Calculated properties

compound  space group  theory  computed smallest valence-to-conduction band gap at the same k-point [eV]
Hg2Zn3S4Se  R3m  DFT-HSE06  1.285